Compound  Space group  System  Theory  Em for V vacancy migration (ML potential) [eV]
vanadium rhenium silicide (V₆ReSi)  Pm-3  ion: V, by: vacancy, directions: 1  a learned potential (on structures that it relaxed and DFT didn't)  1.26